Simulation summary

At the HSE06 level, the (11-20) SnGe3C2 surface (P3m1) (5.4 Å film) (remark: doubtful: it includes the strain energy of another functional's geometry) shows a surface energy of 0.84 J/m².

According to PBEsol, a (100) slab of Mg2Y2Cu intermetallic (Ibam) (12.7 Å film) has a surface energy of 1.21 J/m².

At the EAM (force field) level, a (001) slab of AgCu4 intermetallic (C2/m) (12.4 Å film) shows a surface energy of 1.54 J/m².

At the PET-MAD-S 1.6 (machine-learned potential) level, a (11-20) slab of Cs2AgAuTe2 (cesium silver gold telluride) (P-6m2) (7.1 Å film) shows a surface energy of 0.21 J/m².

At the r2SCAN+SOC level, a (100) slab of Zr4RhGe (zirconium rhodium germanide) (I422) (13.1 Å film) (remark: doubtful: it includes the strain energy of another functional's geometry) shows a surface energy of 2.06 J/m².

At the rMS-RPBEl level, a (110) slab of Nb2W3Mo6 intermetallic (C2/m) (8.8 Å film) (remark: doubtful: it includes the strain energy of another functional's geometry) shows a surface energy of 3.14 J/m².

At the PBEsol level, a (100) slab of Ca2AlF8 (calcium aluminum fluoride) (C2/m) (8.8 Å film) shows a surface energy of 0.57 J/m².

At the r2SCAN level, the (100) surface of KCaClBr2 (Cmcm) (8.4 Å film) shows a surface energy of 0.39 J/m².

According to TPSS, the (110) Al3PAs2 surface (Cmc2_1) (11.9 Å film) (remark: doubtful: it includes the strain energy of another functional's geometry) has a surface energy of 0.73 J/m².

According to PET-OMat-S (machine-learned potential), the (110) surface of CeN (Fm-3m) (5.3 Å film) has a surface energy of 1.51 J/m².

At the SevenNet-0 (machine-learned potential) level, the (100) surface of Zr2MoGe2 (P4/mbm) (10.2 Å film) shows a surface energy of 1.97 J/m².

According to optB88-vdW, a (110) slab of Ti2WAl intermetallic (P4/mmm) (4.6 Å film) (remark: doubtful: it includes the strain energy of another functional's geometry) has a surface energy of 2.27 J/m².